Simulation summary

thermal ALD Ru from Ru(dmpd)2 with successive O3 and H2 exposures on Ru(10-15), doses: 10 Pa for 2 s then 100 Pa for 10 s then 100 Pa for 10 s, with 5 s purges, dmpd: 2,4-dimethylpentadienyl by a mean-field microkinetic model on RPBE//rev-vdW-DF2 (worse than guessing on published processes) (remark: this model missed its lab check; every site acts as a step edge in the model; the precursor already loosens a ligand as it lands; the model has no sink for the precursor's carbon, so any that stays limits growth; self-limited growth) => net Ru GPC at 200 °C 1.2 atoms/nm²
thermal ALD of RuAl on Al-terminated RuAl(100) from RuCp2, then AlH(CH3)2, doses: 10 Pa for 2 s then 100 Pa for 10 s, with 5 s purges by a mean-field microkinetic model on optB88-vdW//rev-vdW-DF2 (worse than guessing on published processes) (remark: this model missed its lab check; the model has no sink for the precursor's carbon, so any that stays limits growth; the cycles deposit an excess of the co-reactant's metal, with solid Al4C3 favoured; the co-reactant alone keeps depositing its own metal) => net Ru GPC at 300 °C 0.037 atoms/nm²